Simulation summary

Ir2Be (110) [I4/mcm, No. 140] was studied in PBE, where its surface energy equals 2.3 J/m2. Within r2SCAN+rVV10, RbGeBr3 [Pna2_1, No. 33] is found to have a net magnetic moment of 0.0 μB/atom. Within r2SCAN+rVV10, ordered AgI0.25Br0.75 [Pm-3m, No. 221] is found to have a calculated least direct gap of 3.19 eV. Within PBEsol, Mg2Ir5B2Sb [P4/mbm, No. 127] is found to have a formation energy of -0.4 eV/atom. Within r2SCAN, Fe5AlSi4 [Cmmm, No. 65] is found to have a net magnetic moment of 0.0 μB/atom. LuScCo2Ni2 [Imm2] was studied in r2SCAN, where its formation energy equals -0.3 eV/atom. Within LDA, Ca/MgS(3 ML)/Ge(110) is found to have an electron barrier of 0.385 eV and a work of separation of 1.42 J/m². 40 nm Si with [P] = 5×10²⁰ cm⁻³ on a background of [B] = 1×10¹⁸ cm⁻³ (anneal: 1210 °C, 0.001 s) was studied in PBEsol, where its drive-in equals 3.02 nm, its sheet resistance equals 124 Ω/sq, its slope at the junction equals 0.458 nm/decade and its active dopant at the surface equals 35.8 10¹⁹ cm⁻³. Within r2SCAN+rVV10, UO2F2 (0001) [R-3m, No. 166] is found to have a semilocal electron affinity of 6.38 eV and a semilocal ionisation energy of 9.10 eV. TaRhTe2 [P3m1] was studied in HSE06, where its calculated band gap equals 0.8 eV. Within r2SCAN, Rh3Te2 [Cmcm, No. 63] is found to have a formation energy of -0.3 eV/atom. An interstitial H atom in Li3Mg2BiTe2 [I-4m2, No. 119] was studied in r2SCAN, against HSE06's band edges, where its defect's donor level, below the conduction-band bottom equals 1.59 eV, its defect's acceptor level, above the valence-band top equals 0.56 eV and its defect's deepest level, from the nearer band edge equals 0.56 eV. Within HSE (25% exact exchange, 33% in cubic BN) defect energies in mass action, boron-doped diamond (C) with [B] = 10^20.03 cm⁻³ grown at 1700 °C is found to have a log10 of the holes per cm³ of 18.85, a log10 of the solubility per cm³ of 19.82 and a supersaturation of 0.159 eV. LiCu (111) [Pm-3m, No. 221] was studied in r2SCAN+rVV10, where its surface energy equals 0.9 J/m2. Pb2O(SO4) [C2/m, No. 12] was studied in r2SCAN, where its net magnetic moment equals 0.0 μB/atom. Na2SnTe2 [Pnma] was studied in r2SCAN+rVV10, where its net magnetic moment equals 0.0 μB/atom.